When the S–Cr pair (neutral atoms, isolated) (lowest electronic state found, classical scattering by the repulsive part of the potential, by centre-of-mass energy) is calculated with scalar-relativistic ωB97M-V (remark: not checked against measurements), the momentum-transfer cross section at 100 eV is 3.07 Å², the momentum-transfer cross section at 300 eV is 1.84 Å², the momentum-transfer cross section at 1000 eV is 0.895 Å² and the momentum-transfer cross section at 3000 eV is 0.405 Å².

When the Ga–Rh pair (neutral atoms, isolated) (lowest electronic state found, classical scattering by the repulsive part of the potential, by centre-of-mass energy) is calculated with scalar-relativistic PBE0 (remark: not checked against measurements), the momentum-transfer cross section at 100 eV is 4.26 Å², the momentum-transfer cross section at 300 eV is 2.70 Å², the momentum-transfer cross section at 1000 eV is 1.47 Å² and the momentum-transfer cross section at 3000 eV is 0.797 Å².

When the Fe–Pb pair (neutral atoms, isolated) (lowest electronic state found, classical scattering by the repulsive part of the potential, by centre-of-mass energy) is calculated with scalar-relativistic PBE0 (remark: not checked against measurements), the momentum-transfer cross section at 100 eV is 4.82 Å², the momentum-transfer cross section at 300 eV is 3.02 Å², the momentum-transfer cross section at 1000 eV is 1.66 Å² and the momentum-transfer cross section at 3000 eV is 0.918 Å².

We ran scalar-relativistic Hartree-Fock on the Cl–Ir pair (neutral atoms, isolated) (lowest electronic state found, classical scattering by the repulsive part of the potential, by centre-of-mass energy) (remark: not checked against measurements) and found that its momentum-transfer cross section at 100 eV is 4.10 Å², its momentum-transfer cross section at 300 eV is 2.60 Å², its momentum-transfer cross section at 1000 eV is 1.42 Å² and its momentum-transfer cross section at 3000 eV is 0.727 Å².

When the C–Sr pair (neutral atoms, isolated) (lowest electronic state found, classical scattering by the repulsive part of the potential, by centre-of-mass energy) is calculated with scalar-relativistic MP2 (remark: not checked against measurements), the momentum-transfer cross section at 100 eV is 2.53 Å², the momentum-transfer cross section at 300 eV is 1.45 Å², the momentum-transfer cross section at 1000 eV is 0.655 Å² and the momentum-transfer cross section at 3000 eV is 0.280 Å².

We ran scalar-relativistic CCSD(T) on an isolated pair of neutral Si and Te atoms (lowest electronic state found, classical scattering by the repulsive part of the potential, by centre-of-mass energy) (remark: not checked against measurements) and found that its momentum-transfer cross section at 100 eV is 4.16 Å², its momentum-transfer cross section at 300 eV is 2.45 Å², its momentum-transfer cross section at 1000 eV is 1.26 Å² and its momentum-transfer cross section at 3000 eV is 0.598 Å².

When the Ca–Ag pair (neutral atoms, isolated) (lowest electronic state found, classical scattering by the repulsive part of the potential, by centre-of-mass energy) is calculated with scalar-relativistic PBE0 (remark: not checked against measurements), the momentum-transfer cross section at 100 eV is 4.07 Å², the momentum-transfer cross section at 300 eV is 2.49 Å², the momentum-transfer cross section at 1000 eV is 1.36 Å² and the momentum-transfer cross section at 3000 eV is 0.682 Å².

We ran scalar-relativistic CCSD(T) on the Br–Cs pair (neutral atoms, isolated) (lowest electronic state found, classical scattering by the repulsive part of the potential, by centre-of-mass energy) (remark: not checked against measurements) and found that its momentum-transfer cross section at 100 eV is 5.75 Å² and its momentum-transfer cross section at 300 eV is 3.45 Å².